Calculated properties

crystal & case & theory & remark & result \\
\hline
amorphous Ta2O5 with 4.7 OH per nm² & reaction O-H* + MoCl5 → O-MoCl4* + HCl at a full inhibitor layer of trimethoxy(propyl)silane (bound by Si(nPr)(OMe)3 + H* → SiC5H13O2* + CH4O; 1.6 per nm²), 1.27 nm² cell & optB88-vdW//r2SCAN+rVV10 & not checked against measurements; one patch of a glass that a learned potential made; the slab has a lower form & transition-state energy referenced to the reactants at infinite separation -0.05 eV; E$_a$ from the adsorbed state 1.24 eV; transition-state energy difference between the inhibited and uninhibited surfaces (inhibited − uninhibited, each at its best site) 2.06 eV; net reaction energy with reactants and products at infinite separation -0.39 eV \\
clean copper (111) surface & reaction [C6H6N]* + AlCl3 → Cl* + [C6H6N]AlCl2 at a full inhibitor layer of aniline (bound by aniline → C6H6N* + ½ H2; 5.4 per nm²), less one molecule per cell,, supercell area of 1.48 nm² & optB88-vdW//r2SCAN+rVV10 & not checked against measurements; a lower path may exist & transition-state energy referenced to the reactants at infinite separation 0.13 eV; E$_a$ from the adsorbed state 1.16 eV \\
bare W(110) & reaction Hf(NMe2)4 → Hf(NMe2)3* + NMe2* (Hf(NMe2)4 = tetrakis(dimethylamido)hafnium) at a full inhibitor layer of benzoic acid (bound by PhCOOH → C7H5O2* + ½ H2; 2.0 per nm²), 1.48 nm² cell & optB88-vdW//r2SCAN+rVV10 & not checked against measurements; the inhibitors move aside, over an unknown barrier & transition-state energy referenced to the reactants at infinite separation 1.22 eV; E$_a$ from the adsorbed state 2.28 eV; transition-state energy difference between the inhibited and uninhibited surfaces (inhibited − uninhibited, each at its best site) 4.18 eV; energy of the adsorbed products relative to the separated reactants -0.61 eV \\
a-SiO$_2$ in the dried state (surface concentration of free OH: 1.4/nm²) with Si sites that are strained and exposed & reaction Ru(EtCp)2 → RuC14H17* + H* (Ru(EtCp)2 = bis(ethylcyclopentadienyl)ruthenium) at a full inhibitor layer of butanethiol (bound by BuSH → C4H9S* + H*; 0.7 per nm²), supercell area of 1.45 nm² & r2SCAN+rVV10 & not checked against measurements; from a constrained structure, not a true saddle; one patch of a glass that a learned potential made; the slab has a lower form & transition-state energy referenced to the reactants at infinite separation 1.07 eV; E$_a$ from the adsorbed state 2.05 eV \\
clean iridium (111) surface & reaction [C5H14NSi]* + Hf(NMe2)4 → NMe2* + [C5H14NSi]Hf(NMe2)3* (Hf(NMe2)4 = tetrakis(dimethylamido)hafnium) at a full inhibitor layer of (dimethylamino)trimethylsilane (bound by SiMe3(NMe2) → SiC5H14N* + ½ H2; 1.9 per nm²), supercell area of 1.59 nm² & rev-vdW-DF2//r2SCAN+rVV10 & not checked against measurements & transition-state energy referenced to the reactants at infinite separation 1.46 eV; E$_a$ from the adsorbed state 2.17 eV; energy of the adsorbed products relative to the separated reactants 0.83 eV \\
OH-terminated amorphous HfO$_2$ (6.7 OH nm⁻²) & reaction [C7H5O2]* + Hf(NMe2)4 → NMe2* + [C7H5O2]Hf(NMe2)3* (Hf(NMe2)4 = tetrakis(dimethylamido)hafnium) at a full inhibitor layer of benzoic acid (bound by PhCOOH + OH* → C7H5O2* + H2O; 5.0 per nm²), less one molecule per cell,, supercell area of 1.19 nm² & HSE06-D3(BJ)//r2SCAN+rVV10 & not checked against measurements; from a constrained structure, not a true saddle; one patch of a glass that a learned potential made & transition-state energy referenced to the reactants at infinite separation 3.11 eV; E$_a$ from the adsorbed state 3.91 eV \\
bare TiN(100) & reaction LaCp3 → La(C5H5)2* + C5H5* (LaCp3 = tris(cyclopentadienyl)lanthanum) at a full inhibitor layer of butanethiol (bound by BuSH → C4H9S* + ½ H2; 5.6 per nm²), less one molecule per cell,, 1.78 nm² cell & rev-vdW-DF2//r2SCAN+rVV10 & not checked against measurements; from a constrained structure, not a true saddle; the reference layer relaxed to a lower form & transition-state energy referenced to the reactants at infinite separation 5.22 eV; E$_a$ from the adsorbed state 5.96 eV; transition-state energy difference between the inhibited and uninhibited surfaces (inhibited − uninhibited, each at its best site) 5.75 eV \\
clean platinum (111) surface & reaction Ru(tmm)(CO)3 → C7H5O3Ru* + H* (by C-H scission; Ru(tmm)(CO)3 = tricarbonyl(trimethylenemethane)ruthenium) at a full inhibitor layer of pyridine (bound by pyridine → C5H4N* + ½ H2; 4.2 per nm²), less one molecule per cell,, supercell area of 1.67 nm² & optB88-vdW//r2SCAN+rVV10 & not checked against measurements; the inhibitors move aside, over an unknown barrier; the top may be a constrained point on the way into the layer & transition-state energy referenced to the reactants at infinite separation 0.53 eV; transition-state energy difference between the inhibited and uninhibited surfaces (inhibited − uninhibited, each at its best site) 2.74 eV \\